Calculated properties

formula & symmetry & method & V$_{zz}$(Ca) [×10²¹ V/m²] & asymmetry parameter of the electric field gradient at Ca & magnitude of e²qQ/h at the Ca site [MHz] & highest nuclear quadrupole resonance frequency of calcium [MHz] \\
\hline
CaAu$_2$Zn$_6$ & P4/mmm & DFT-r2SCAN & 2.44 & 0.00 & 2.41 & 0.516 \\